Relaxed structures from a DFT study of these cases:
- HfCl4 adsorbed on a full inhibitor layer of butanethiol (bound by BuSH → C4H9S* + ½ H2; 5.7 per nm²) on bare Ir(111)
- the reaction [C4H9S]* + HfCl4 → Cl* + [C4H9S]HfCl3 at a full inhibitor layer of butanethiol (bound by BuSH → C4H9S* + ½ H2; 5.7 per nm²) on bare Ir(111)
- HfCl4 adsorbed on a full inhibitor layer of butanethiol (bound by BuSH → C4H9S* + ½ H2; 5.7 per nm²), less one molecule per cell, on bare Ir(111)
- the reaction HfCl4 → HfCl3* + Cl* at a full inhibitor layer of butanethiol (bound by BuSH → C4H9S* + ½ H2; 5.7 per nm²), less one molecule per cell, on bare Ir(111)
- the reaction [C4H9S]* + HfCl4 → Cl* + [C4H9S]HfCl3 at a full inhibitor layer of butanethiol (bound by BuSH → C4H9S* + ½ H2; 5.7 per nm²), less one molecule per cell, on bare Ir(111)

They can include metastable forms and reference structures, such as a clean host or a free molecule. Learned potentials proposed many of the starting structures, and made any amorphous part.

A slab (C36Cl4H81HfIr100S9), relaxed in r2SCAN+rVV10 with the first 50 atoms held:
231
Lattice="13.5546 0 0 -6.7773 11.7386 0 0 0 32.5" pbc="T T F"
Ir 0 1.565 6
Ir 2.711 1.565 6
Ir 5.422 1.565 6
Ir 8.133 1.565 6
Ir 10.844 1.565 6
Ir -1.355 3.913 6
Ir 1.356 3.913 6
Ir 4.066 3.913 6
Ir 6.777 3.913 6
Ir 9.488 3.913 6
Ir -2.711 6.261 6
Ir 0 6.261 6
Ir 2.711 6.261 6
Ir 5.422 6.261 6
Ir 8.133 6.261 6
Ir -4.066 8.608 6
Ir -1.355 8.608 6
Ir 1.356 8.608 6
Ir 4.066 8.608 6
Ir 6.777 8.608 6
Ir -5.422 10.956 6
Ir -2.711 10.956 6
Ir 0 10.956 6
Ir 2.711 10.956 6
Ir 5.422 10.956 6
Ir 1.355 0.783 8.213
Ir 4.066 0.783 8.213
Ir 6.777 0.783 8.213
Ir 9.488 0.783 8.213
Ir 12.199 0.783 8.213
Ir 0 3.13 8.213
Ir 2.711 3.13 8.213
Ir 5.422 3.13 8.213
Ir 8.133 3.13 8.213
Ir 10.844 3.13 8.213
Ir -1.356 5.478 8.213
Ir 1.355 5.478 8.213
Ir 4.066 5.478 8.213
Ir 6.777 5.478 8.213
Ir 9.488 5.478 8.213
Ir -2.711 7.826 8.213
Ir 0 7.826 8.213
Ir 2.711 7.826 8.213
Ir 5.422 7.826 8.213
Ir 8.133 7.826 8.213
Ir -4.066 10.174 8.213
Ir -1.355 10.174 8.213
Ir 1.355 10.174 8.213
Ir 4.066 10.174 8.213
Ir 6.777 10.174 8.213
Ir 2.72 0.017 10.422
Ir 5.406 0.018 10.431
Ir 10.854 0 10.405
Ir -1.35 2.343 10.397
Ir 1.335 2.349 10.432
Ir 4.06 2.345 10.393
Ir 6.784 2.343 10.408
Ir 9.489 2.339 10.384
Ir -0.004 4.693 10.438
Ir 2.712 4.71 10.403
Ir 5.435 4.688 10.38
Ir 8.135 4.692 10.436
Ir 10.844 4.689 10.38
Ir -1.35 7.04 10.385
Ir 1.358 7.038 10.391
Ir 4.068 7.05 10.379
Ir 6.787 7.038 10.372
Ir 9.49 7.037 10.375
Ir -5.407 9.397 10.392
Ir -2.717 9.384 10.436
Ir -0.001 9.386 10.372
Ir 2.723 9.399 10.406
Ir 5.42 9.399 10.42
Ir -6.756 11.727 10.428
Ir 1.355 11.734 10.385
Ir 10.829 1.557 12.524
Ir 4.084 3.962 12.511
Ir -2.715 6.243 12.521
Ir 5.455 6.248 12.537
Ir 1.358 8.648 12.516
Ir 6.752 8.608 12.511
Ir -0.039 10.932 12.523
Ir 8.129 1.495 12.608
Ir 2.688 1.615 12.636
Ir -1.348 3.947 12.649
Ir 6.788 3.912 12.63
Ir 9.479 3.91 12.599
Ir 1.337 3.951 12.612
Ir 8.112 6.247 12.647
Ir 0 6.255 12.64
Ir 2.734 6.275 12.635
Ir -4.079 8.528 12.611
Ir -1.359 8.595 12.624
Ir -5.358 10.946 12.632
Ir -2.685 10.976 12.645
Ir -0.024 1.531 12.651
Ir 5.411 1.579 12.677
Ir 4.079 8.615 12.65
Ir 2.676 10.929 12.671
Ir 5.433 10.92 12.656
S 10.786 3.335 14.389
S 13.074 0.18 14.546
S 2.334 3.074 14.481
S 3.766 7.243 14.484
S -0.338 7.645 14.455
S 8.79 0.341 14.556
S 6.287 2.767 14.562
S 8.756 7.35 14.575
S -3.894 10.594 14.552
H 7.401 9.263 15.139
H -2.322 6.524 15.249
H 6.454 7.76 15.22
H 6.522 0.195 15.345
H 0.069 3.04 15.306
H 0.485 10.318 15.285
H 4.443 4.177 15.418
H 10.932 0.89 15.48
C 7.404 8.228 15.491
H 3.082 1.086 15.568
C 0.646 11.36 15.575
C -1.413 6.885 15.73
H 1.723 7.415 15.734
H 2.583 8.962 15.714
C 1.031 2.827 15.774
C 5.406 3.83 15.789
H 9.769 5.065 15.768
C 3.217 0.061 15.907
C 11.909 0.648 15.886
H 6.071 4.696 15.88
C 2.7 7.884 15.855
C 10.291 4.136 16.01
H 1.062 1.777 16.069
H -0.842 6.029 16.108
H -2.497 11.652 16.123
H 8.514 2.966 16.175
H 12.335 1.547 16.342
H -2.334 8.694 16.401
H -2.329 4.357 16.529
H 4.368 10.483 16.522
H 1.273 4.786 16.641
H 9.942 2.196 16.836
C 9.417 3.152 16.768
C -1.688 7.907 16.812
H -5.481 11.553 16.831
C 5.048 11.256 16.9
H 4.549 2.277 17.003
C 1.313 3.734 16.956
C 7.648 8.16 16.991
H 6.027 10.775 17.009
C 1.035 11.501 17.041
C 5.304 3.066 17.099
H 7.687 6.024 17.117
H 3.642 6.454 17.138
H -0.742 8.387 17.093
C -4.425 11.417 17.095
H 8.208 0.77 17.212
C 3.332 7.506 17.18
H 8.713 8.316 17.195
H 6.258 2.556 17.29
H 2.334 3.56 17.315
H 4.247 8.088 17.344
H -4.307 10.346 17.283
H 1.853 10.807 17.274
H 6.117 6.734 17.416
H 7.121 8.995 17.469
C 7.185 6.859 17.621
H -0.688 3.709 17.746
H 5.888 0.304 17.805
H -3.245 6.777 17.782
H -0.614 10.317 17.771
C -0.133 11.274 17.993
C 0.326 3.476 18.09
H 8.469 4.532 18.136
C -2.318 7.295 18.056
H 10.386 0.485 18.188
H 2.579 1.514 18.203
C 9.029 3.596 18.18
H 4.009 4.433 18.151
H 1.458 7.133 18.162
C 11.372 0.015 18.27
H 0.324 2.403 18.318
C 4.986 3.959 18.294
H 5.712 4.774 18.324
C 2.665 0.436 18.378
C 2.382 7.691 18.359
H 2.081 8.743 18.431
H -1.643 6.531 18.461
H 12.057 0.806 18.598
H 8.331 2.849 18.579
H 3.708 0.255 18.662
H 10.881 4.538 18.831
H -3.265 9.126 18.757
H 3.819 9.884 19.026
C 10.2 3.744 19.143
C 7.443 6.819 19.121
C -2.593 8.345 19.121
H 10.777 2.818 19.207
H 0.645 5.337 19.162
H 0.694 0.212 19.255
H 8.512 6.871 19.337
C 4.547 10.646 19.31
C 0.641 4.261 19.354
H -1.668 8.831 19.441
H 5.52 10.155 19.405
C 1.739 0.023 19.516
C 0.293 11.318 19.454
H 4.276 2.398 19.633
C 5.01 3.207 19.618
H 7.06 5.908 19.587
H 3.223 6.153 19.63
H 6.966 7.669 19.617
H 7.571 0.525 19.687
H 1.628 3.994 19.742
C 3.006 7.224 19.668
H 0.995 10.512 19.686
H -4.943 10.693 19.729
H 5.993 2.76 19.792
H 3.95 7.741 19.858
H -3.081 7.897 19.994
H 9.851 3.994 20.148
H -0.092 4.068 20.139
H -0.562 11.222 20.127
H 4.264 11.025 20.294
H 1.959 0.567 20.437
H 4.793 3.871 20.459
H 2.348 7.402 20.52
Cl -0.37 7.152 21.592
Cl -2.664 10.185 22.158
Cl 9.486 6.635 22.345
Hf -2.226 7.982 22.684
Cl -1.755 7.916 24.931

A slab (C36Cl4H81HfIr100S9), relaxed in r2SCAN+rVV10 with the first 50 atoms held:
231
Lattice="13.5546 0 0 -6.7773 11.7386 0 0 0 32.5" pbc="T T F"
Ir 0 1.565 6
Ir 2.711 1.565 6
Ir 5.422 1.565 6
Ir 8.133 1.565 6
Ir 10.844 1.565 6
Ir -1.355 3.913 6
Ir 1.356 3.913 6
Ir 4.066 3.913 6
Ir 6.777 3.913 6
Ir 9.488 3.913 6
Ir -2.711 6.261 6
Ir 0 6.261 6
Ir 2.711 6.261 6
Ir 5.422 6.261 6
Ir 8.133 6.261 6
Ir -4.066 8.608 6
Ir -1.355 8.608 6
Ir 1.356 8.608 6
Ir 4.066 8.608 6
Ir 6.777 8.608 6
Ir -5.422 10.956 6
Ir -2.711 10.956 6
Ir 0 10.956 6
Ir 2.711 10.956 6
Ir 5.422 10.956 6
Ir 1.355 0.783 8.213
Ir 4.066 0.783 8.213
Ir 6.777 0.783 8.213
Ir 9.488 0.783 8.213
Ir 12.199 0.783 8.213
Ir 0 3.13 8.213
Ir 2.711 3.13 8.213
Ir 5.422 3.13 8.213
Ir 8.133 3.13 8.213
Ir 10.844 3.13 8.213
Ir -1.356 5.478 8.213
Ir 1.355 5.478 8.213
Ir 4.066 5.478 8.213
Ir 6.777 5.478 8.213
Ir 9.488 5.478 8.213
Ir -2.711 7.826 8.213
Ir 0 7.826 8.213
Ir 2.711 7.826 8.213
Ir 5.422 7.826 8.213
Ir 8.133 7.826 8.213
Ir -4.066 10.174 8.213
Ir -1.355 10.174 8.213
Ir 1.355 10.174 8.213
Ir 4.066 10.174 8.213
Ir 6.777 10.174 8.213
Ir 2.721 0.015 10.423
Ir 5.406 0.016 10.43
Ir 10.856 0.004 10.428
Ir -1.35 2.34 10.399
Ir 1.338 2.349 10.431
Ir 4.057 2.345 10.393
Ir 6.782 2.341 10.41
Ir 9.488 2.339 10.387
Ir -2.707 4.691 10.369
Ir 0 4.692 10.432
Ir 2.718 4.718 10.405
Ir 5.434 4.689 10.381
Ir 8.13 4.69 10.432
Ir -1.347 7.042 10.383
Ir 1.36 7.043 10.384
Ir 6.785 7.04 10.369
Ir 9.487 7.037 10.371
Ir 4.068 7.052 10.381
Ir -5.408 9.395 10.389
Ir -2.715 9.381 10.442
Ir -0.002 9.387 10.373
Ir 2.725 9.404 10.408
Ir 5.422 9.404 10.419
Ir -6.755 11.729 10.426
Ir 1.354 11.735 10.384
Ir 4.081 3.965 12.514
Ir -2.717 6.236 12.511
Ir 5.449 6.247 12.535
Ir 1.351 8.649 12.512
Ir 6.749 8.606 12.51
Ir -0.042 10.925 12.521
Ir -0.021 1.538 12.649
Ir 8.117 1.495 12.604
Ir 2.682 1.612 12.642
Ir 10.814 1.577 12.571
Ir 6.786 3.905 12.633
Ir 9.491 3.921 12.569
Ir -1.336 3.955 12.606
Ir 1.346 3.953 12.609
Ir 8.11 6.239 12.645
Ir -0.001 6.254 12.639
Ir 2.726 6.287 12.647
Ir -4.082 8.518 12.611
Ir -1.353 8.579 12.647
Ir 4.083 8.612 12.642
Ir -5.356 10.933 12.628
Ir -2.685 10.974 12.647
Ir 5.402 1.58 12.675
Ir 2.674 10.932 12.669
Ir 5.441 10.927 12.657
S 10.757 3.183 14.381
S 13.13 0.18 14.544
S 2.319 3.088 14.494
S 3.717 7.309 14.515
S -0.435 7.523 14.513
S -3.909 10.563 14.539
S 8.763 0.348 14.564
S 6.247 2.755 14.571
S 8.719 7.346 14.581
H -2.507 6.401 15.106
H 7.364 9.255 15.147
H -0.344 11.692 15.123
H 0.017 3.132 15.247
H 4.539 4.408 15.234
H 6.408 7.756 15.179
H 8.589 3.388 15.401
H 0.643 10.237 15.357
C 7.354 8.214 15.482
C 0.605 11.317 15.517
H 10.954 0.521 15.589
H 2.245 0.86 15.638
C -1.584 6.642 15.639
H 1.714 8.187 15.587
C 5.357 3.883 15.728
H 3.097 9.305 15.679
C 3.002 0.112 15.841
H 3.987 0.575 15.75
C 0.966 3.021 15.773
C 9.576 3.679 15.767
H 9.633 4.772 15.786
C 2.781 8.264 15.801
C 11.988 0.614 15.918
H -1.079 5.706 15.894
H 6.139 4.618 15.95
H 12.184 1.655 16.181
H 0.99 2.047 16.267
H 1.124 5.105 16.264
H -2.358 8.424 16.529
H 3.947 2.671 16.794
C 1.201 4.136 16.774
C -1.829 7.517 16.849
H 5.288 10.394 16.8
H 9.836 1.951 16.994
C 4.904 3.166 16.988
C 7.548 8.127 16.988
C 0.775 11.674 16.984
H 7.577 1.026 17.094
C 9.889 3.037 17.099
H -4.961 10.641 17.149
C 5.528 11.428 17.082
H 5.616 2.369 17.249
H 2.219 4.075 17.172
H 7.774 5.994 17.163
H 2.803 6.668 17.237
C 3.133 7.711 17.17
H -0.86 7.846 17.249
H 8.588 8.362 17.243
C -4.003 11.171 17.18
H 6.124 6.559 17.274
H 4.225 7.697 17.289
H -3.238 10.401 17.339
H 1.742 11.3 17.341
H 6.607 11.448 17.283
H 10.91 3.274 17.418
H -0.811 4.145 17.522
H 6.938 8.914 17.45
H -1.298 11.514 17.5
H -3.609 6.569 17.59
C 7.148 6.789 17.587
H -0.411 10.016 17.661
H 7.883 3.321 17.827
C -0.345 11.094 17.839
C 0.203 4.06 17.926
H 4.181 4.997 17.862
C -2.607 6.819 17.954
H 1.978 1.143 18.212
C 8.909 3.482 18.183
C 4.784 4.133 18.164
H -2.122 5.868 18.202
H 1.434 8.534 18.216
H 2.857 9.556 18.231
H 3.704 11.736 18.182
H 9.009 4.56 18.348
C 2.527 8.515 18.315
C 11.56 0.063 18.358
C 2.776 0.402 18.354
H 3.712 0.967 18.359
H 0.261 3.066 18.388
H 5.779 4.528 18.381
H 0.391 6.132 18.544
H 11.76 1.113 18.601
C 0.434 5.13 18.982
H -3.247 8.614 19
C 7.242 6.796 19.106
C -2.696 7.691 19.196
H 3.178 3.161 19.26
H 5.042 9.86 19.282
C -0.154 11.368 19.323
H 8.987 1.663 19.361
C 4.2 3.513 19.425
H 1.418 5.012 19.442
H 8.251 7.049 19.435
H 6.64 0.704 19.526
C 9.128 2.738 19.493
H 6.985 5.829 19.545
H 6.566 7.544 19.531
H -1.696 7.972 19.54
C 5.174 10.915 19.531
C 2.919 7.959 19.677
H -5.074 10.81 19.693
H 0.794 10.951 19.678
C -4.176 11.434 19.69
H 4.791 2.655 19.756
H -0.313 5.081 19.777
H 2.511 6.958 19.825
H 4.006 7.887 19.77
H 6.224 11.062 19.795
H 10.144 2.895 19.863
H -3.327 10.779 19.894
H -0.955 10.928 19.922
H -3.215 7.172 20.005
H 4.176 4.236 20.243
H 8.436 3.076 20.268
H 4.574 11.126 20.418
H 2.523 0.404 20.518
H 2.557 8.591 20.491
Cl 0.021 7.517 21.886
Cl -2.947 5.143 21.979
Cl -3.467 8.898 22.5
Hf -2.052 7.105 22.804
Cl -1.759 6.827 25.066

A slab (C36H81Ir100S9), relaxed in r2SCAN+rVV10 with the first 50 atoms held:
226
Lattice="13.5546 0 0 -6.7773 11.7386 0 0 0 27.5" pbc="T T F"
Ir 0 1.565 6
Ir 2.711 1.565 6
Ir 5.422 1.565 6
Ir 8.133 1.565 6
Ir 10.844 1.565 6
Ir -1.355 3.913 6
Ir 1.356 3.913 6
Ir 4.066 3.913 6
Ir 6.777 3.913 6
Ir 9.488 3.913 6
Ir -2.711 6.261 6
Ir 0 6.261 6
Ir 2.711 6.261 6
Ir 5.422 6.261 6
Ir 8.133 6.261 6
Ir -4.066 8.608 6
Ir -1.355 8.608 6
Ir 1.356 8.608 6
Ir 4.066 8.608 6
Ir 6.777 8.608 6
Ir -5.422 10.956 6
Ir -2.711 10.956 6
Ir 0 10.956 6
Ir 2.711 10.956 6
Ir 5.422 10.956 6
Ir 1.355 0.783 8.213
Ir 4.066 0.783 8.213
Ir 6.777 0.783 8.213
Ir 9.488 0.783 8.213
Ir 12.199 0.783 8.213
Ir 0 3.13 8.213
Ir 2.711 3.13 8.213
Ir 5.422 3.13 8.213
Ir 8.133 3.13 8.213
Ir 10.844 3.13 8.213
Ir -1.356 5.478 8.213
Ir 1.355 5.478 8.213
Ir 4.066 5.478 8.213
Ir 6.777 5.478 8.213
Ir 9.488 5.478 8.213
Ir -2.711 7.826 8.213
Ir 0 7.826 8.213
Ir 2.711 7.826 8.213
Ir 5.422 7.826 8.213
Ir 8.133 7.826 8.213
Ir -4.066 10.174 8.213
Ir -1.355 10.174 8.213
Ir 1.355 10.174 8.213
Ir 4.066 10.174 8.213
Ir 6.777 10.174 8.213
Ir 2.721 0.014 10.422
Ir 5.406 0.016 10.43
Ir 10.856 0.004 10.428
Ir -1.35 2.339 10.399
Ir 1.338 2.348 10.431
Ir 4.058 2.346 10.393
Ir 6.782 2.342 10.411
Ir 9.489 2.339 10.387
Ir -2.707 4.691 10.368
Ir 0.001 4.694 10.431
Ir 2.718 4.718 10.405
Ir 5.433 4.689 10.382
Ir 8.13 4.69 10.431
Ir -1.347 7.042 10.383
Ir 1.36 7.043 10.386
Ir 6.785 7.04 10.368
Ir 9.486 7.037 10.371
Ir 4.067 7.052 10.382
Ir -5.407 9.395 10.389
Ir -2.715 9.381 10.441
Ir -0.002 9.387 10.374
Ir 2.725 9.403 10.408
Ir 5.422 9.403 10.419
Ir -6.755 11.729 10.426
Ir 1.355 11.735 10.384
Ir 4.081 3.965 12.515
Ir -2.716 6.236 12.511
Ir 5.449 6.247 12.534
Ir 1.351 8.649 12.512
Ir 6.749 8.606 12.51
Ir -0.042 10.925 12.521
Ir -0.02 1.538 12.648
Ir 8.118 1.496 12.604
Ir 2.683 1.609 12.64
Ir 10.815 1.577 12.573
Ir 6.787 3.906 12.634
Ir 9.492 3.922 12.57
Ir -1.334 3.955 12.603
Ir 1.348 3.954 12.609
Ir 8.109 6.238 12.643
Ir -0.002 6.255 12.645
Ir 2.725 6.287 12.648
Ir -4.081 8.518 12.61
Ir -1.353 8.578 12.648
Ir 4.084 8.611 12.642
Ir -5.356 10.933 12.627
Ir -2.685 10.974 12.645
Ir 5.403 1.58 12.675
Ir 2.675 10.933 12.667
Ir 5.44 10.927 12.658
S 10.761 3.182 14.378
S 13.135 0.178 14.542
S 2.336 3.079 14.484
S 3.719 7.309 14.517
S -0.446 7.525 14.523
S -3.904 10.558 14.538
S 8.766 0.346 14.562
S 6.251 2.754 14.57
S 8.722 7.343 14.576
H -2.523 6.417 15.142
H 7.377 9.257 15.149
H -0.342 11.684 15.115
H 0.034 3.125 15.242
H 4.552 4.414 15.243
H 6.414 7.762 15.187
H 8.593 3.371 15.401
H 0.651 10.235 15.367
C 7.364 8.216 15.483
C 0.608 11.317 15.515
H 10.961 0.527 15.59
H 2.255 0.852 15.648
H 1.716 8.195 15.58
C 5.369 3.883 15.733
C -1.589 6.643 15.661
H 3.1 9.311 15.671
C 3.011 0.103 15.846
H 3.997 0.565 15.754
C 0.984 3.014 15.765
C 9.579 3.669 15.766
H 9.628 4.761 15.783
C 2.783 8.272 15.798
C 11.996 0.617 15.917
H -1.087 5.699 15.893
H 6.155 4.612 15.956
H 12.197 1.657 16.179
H 1.144 5.099 16.248
H 1.009 2.041 16.261
H -2.348 8.408 16.603
H 3.961 2.667 16.798
C 1.227 4.131 16.76
H 5.292 10.397 16.799
C -1.803 7.499 16.892
H 9.843 1.947 17.002
C 4.917 3.164 16.992
C 7.57 8.126 16.987
C 0.773 11.692 16.978
H 7.581 1.046 17.072
C 9.897 3.034 17.099
H 2.249 4.073 17.147
H -4.95 10.626 17.147
C 5.533 11.43 17.082
H 7.788 5.994 17.154
H 2.798 6.684 17.245
C 3.125 7.728 17.174
H 8.613 8.354 17.235
C -3.994 11.157 17.182
H 5.63 2.368 17.252
H 6.141 6.564 17.28
H 4.215 7.72 17.306
H -0.825 7.829 17.267
H -3.228 10.389 17.343
H 1.737 11.32 17.343
H 6.612 11.45 17.285
H 10.917 3.274 17.415
H -0.775 4.142 17.535
H 6.968 8.916 17.456
H -1.301 11.552 17.491
C 7.168 6.789 17.585
H -3.564 6.557 17.687
H -0.424 10.052 17.682
H 7.89 3.311 17.826
C -0.351 11.134 17.839
C 0.245 4.059 17.924
H 4.189 4.992 17.867
C -2.543 6.778 18.013
H 10.483 0.009 18.173
H 1.981 1.129 18.208
C 8.914 3.489 18.177
C 4.795 4.13 18.168
H -2.065 5.81 18.199
H 1.408 8.568 18.171
H 2.837 9.579 18.223
H 9.004 4.57 18.319
C 2.497 8.54 18.301
C 11.561 0.068 18.355
C 2.777 0.387 18.357
H 3.714 0.951 18.372
H 0.31 3.068 18.392
H 5.789 4.528 18.386
H 0.451 6.134 18.513
H 11.765 1.116 18.6
C 0.499 5.138 18.964
C 7.275 6.793 19.103
H -3.103 8.536 19.154
H 3.191 3.149 19.26
C -2.557 7.6 19.295
H 5.024 9.862 19.28
C -0.157 11.436 19.317
H 9.035 1.696 19.392
C 4.21 3.507 19.428
H 1.494 5.02 19.399
H 8.288 7.045 19.424
H 6.64 0.776 19.497
C 9.14 2.777 19.504
H 7.019 5.827 19.542
H 6.603 7.542 19.533
C 5.164 10.917 19.529
H -1.537 7.854 19.599
C 2.843 7.989 19.678
H -5.093 10.8 19.683
H 0.791 11.027 19.678
C -4.192 11.419 19.691
H 4.806 2.652 19.76
H -0.229 5.104 19.778
H 2.447 6.981 19.807
H 3.926 7.934 19.816
H 6.214 11.055 19.797
H 10.146 2.973 19.886
H -3.348 10.759 19.904
H -0.957 11.011 19.927
H -3.026 7.061 20.121
H 4.181 4.23 20.247
H 8.426 3.107 20.261
H 4.562 11.133 20.414
H 2.501 0.39 20.516
H 2.437 8.614 20.477

A slab (C36H81Ir100S9), relaxed in r2SCAN+rVV10 with the first 50 atoms held:
226
Lattice="13.5546 0 0 -6.7773 11.7386 0 0 0 27.5" pbc="T T F"
Ir 0 1.565 6
Ir 2.711 1.565 6
Ir 5.422 1.565 6
Ir 8.133 1.565 6
Ir 10.844 1.565 6
Ir -1.355 3.913 6
Ir 1.356 3.913 6
Ir 4.066 3.913 6
Ir 6.777 3.913 6
Ir 9.488 3.913 6
Ir -2.711 6.261 6
Ir 0 6.261 6
Ir 2.711 6.261 6
Ir 5.422 6.261 6
Ir 8.133 6.261 6
Ir -4.066 8.608 6
Ir -1.355 8.608 6
Ir 1.356 8.608 6
Ir 4.066 8.608 6
Ir 6.777 8.608 6
Ir -5.422 10.956 6
Ir -2.711 10.956 6
Ir 0 10.956 6
Ir 2.711 10.956 6
Ir 5.422 10.956 6
Ir 1.355 0.783 8.213
Ir 4.066 0.783 8.213
Ir 6.777 0.783 8.213
Ir 9.488 0.783 8.213
Ir 12.199 0.783 8.213
Ir 0 3.13 8.213
Ir 2.711 3.13 8.213
Ir 5.422 3.13 8.213
Ir 8.133 3.13 8.213
Ir 10.844 3.13 8.213
Ir -1.356 5.478 8.213
Ir 1.355 5.478 8.213
Ir 4.066 5.478 8.213
Ir 6.777 5.478 8.213
Ir 9.488 5.478 8.213
Ir -2.711 7.826 8.213
Ir 0 7.826 8.213
Ir 2.711 7.826 8.213
Ir 5.422 7.826 8.213
Ir 8.133 7.826 8.213
Ir -4.066 10.174 8.213
Ir -1.355 10.174 8.213
Ir 1.355 10.174 8.213
Ir 4.066 10.174 8.213
Ir 6.777 10.174 8.213
Ir 2.72 0.015 10.426
Ir 5.405 0.014 10.431
Ir 10.859 0.003 10.426
Ir -1.35 2.341 10.396
Ir 1.334 2.349 10.433
Ir 4.06 2.344 10.399
Ir 6.781 2.342 10.411
Ir 9.489 2.337 10.385
Ir -2.709 4.69 10.367
Ir -0.003 4.698 10.426
Ir 2.718 4.714 10.401
Ir 5.431 4.687 10.385
Ir 8.127 4.686 10.431
Ir -1.348 7.044 10.383
Ir 1.362 7.044 10.384
Ir 6.787 7.038 10.371
Ir 9.488 7.038 10.368
Ir 4.07 7.052 10.381
Ir -5.406 9.394 10.393
Ir -2.715 9.385 10.442
Ir -0.003 9.387 10.372
Ir 2.728 9.402 10.408
Ir 5.424 9.402 10.418
Ir -6.753 11.73 10.428
Ir 1.356 11.734 10.383
Ir 4.08 3.965 12.526
Ir -2.713 6.239 12.509
Ir 5.456 6.249 12.538
Ir 6.753 8.605 12.515
Ir 1.353 8.65 12.509
Ir -0.039 10.927 12.522
Ir 8.126 1.497 12.598
Ir 2.684 1.617 12.637
Ir 10.823 1.57 12.566
Ir 6.784 3.917 12.645
Ir 9.486 3.916 12.572
Ir -1.329 3.961 12.607
Ir 1.342 3.961 12.59
Ir 8.12 6.24 12.633
Ir 0.001 6.264 12.64
Ir 2.732 6.288 12.636
Ir -4.079 8.526 12.611
Ir -1.357 8.586 12.645
Ir -5.355 10.938 12.638
Ir -0.019 1.536 12.66
Ir 5.416 1.575 12.679
Ir 4.087 8.612 12.65
Ir 2.678 10.93 12.666
Ir 5.452 10.926 12.652
Ir -2.688 10.978 12.657
S 10.788 3.204 14.345
S 2.319 3.15 14.469
S 3.721 7.266 14.502
S -0.408 7.573 14.511
S 13.102 0.136 14.577
S 8.79 0.349 14.552
S 6.288 2.72 14.568
S 8.808 7.297 14.556
S -3.924 10.614 14.569
H -2.408 6.348 15.123
H 7.146 8.995 15.056
H 6.471 0.109 15.173
H 2.134 8.925 15.213
H 0.543 10.304 15.337
H 0.099 3.575 15.352
H 4.847 4.489 15.472
H 6.585 7.361 15.473
C 7.432 8.05 15.534
C 0.616 11.378 15.526
H 2.211 0.957 15.576
H 9.194 4.537 15.581
H 3.958 0.694 15.691
C -1.503 6.644 15.659
C 2.638 8.111 15.736
H 4.268 11.389 15.694
C 2.977 0.23 15.816
H 11.405 1.367 15.822
C 1 3.161 15.805
C 5.241 3.542 15.848
C 9.728 3.621 15.841
C 11.837 0.371 15.902
H 9.013 2.793 15.864
H -0.932 5.739 15.892
H 4.399 2.873 16.035
H 1.89 7.379 16.047
H 0.796 2.13 16.1
H 1.71 5.016 16.627
H -2.316 8.382 16.622
H 4.253 9.272 16.56
H 6.843 4.484 16.935
C -1.812 7.449 16.906
C 3.461 8.6 16.913
H -4.686 8.785 16.939
C 1.526 3.988 16.965
C 7.903 8.274 16.962
C 0.859 11.694 16.994
H 8.025 0.977 17.085
H 11.318 2.969 17.147
C 6.09 3.707 17.102
C 10.543 3.742 17.111
H -2.482 4.698 17.111
H 4.8 6.94 17.144
H -4.994 10.896 17.223
C -4.017 11.385 17.2
C 12.471 0.127 17.261
H 6.647 2.78 17.291
H 2.499 3.597 17.28
H 8.699 6.314 17.283
H 0.034 8.504 17.282
H 6.182 10.884 17.27
H 5.638 0.562 17.428
H -0.289 0.861 17.444
H -3.273 10.605 17.402
H 1.638 11.037 17.398
H -2.538 6.88 17.502
H 7.204 8.963 17.454
H 2.8 9.202 17.551
C 4.061 7.478 17.748
H -0.864 10.588 17.653
H 7.051 6.516 17.849
H 0.035 6.841 17.822
C 8.027 7.011 17.796
C -0.586 7.743 17.77
C -0.416 11.574 17.815
H -0.351 4.503 17.896
H 3.272 6.753 17.98
H 2.047 1.455 18.122
H 4.663 4.939 18.149
C 0.58 3.994 18.164
C 2.805 0.688 18.312
H 10.886 1.128 18.323
H 3.771 1.204 18.298
C 5.247 4.033 18.333
H 8.869 4.374 18.315
H 3.944 11.128 18.269
C 11.452 0.195 18.396
H 9.202 2.661 18.406
H 0.294 2.962 18.407
C 9.683 3.646 18.37
H 4.514 3.23 18.477
H 5.485 8.705 18.826
C 4.698 7.976 19.036
H 1.485 5.684 19.185
C 8.543 7.306 19.198
H -4.05 7.825 19.155
C -0.955 8.184 19.179
H -1.604 9.065 19.164
C 6.601 0.072 19.298
C 1.2 4.649 19.391
H 7.059 1.052 19.463
H 6.778 5.022 19.515
C 10.501 3.879 19.633
C 6.073 4.194 19.602
H -2.594 4.871 19.619
H 5.146 7.161 19.609
C 2.571 0.06 19.68
H 11.307 3.145 19.721
H 2.105 4.117 19.699
H -1.495 7.391 19.704
H 7.846 7.951 19.741
H 3.959 8.47 19.674
H 0.503 11.059 19.709
H -5.182 11.308 19.717
C 12.103 0.094 19.768
H 6.652 3.291 19.811
H 8.683 6.396 19.786
H -0.071 8.434 19.77
H 5.674 0.036 19.873
H 12.821 0.905 19.922
H 5.869 10.89 19.877
H -3.451 11.039 19.895
H 0.508 4.657 20.236
H 2.604 0.803 20.48
H 9.884 3.809 20.532
H 5.436 4.389 20.468
H 11.364 0.145 20.57
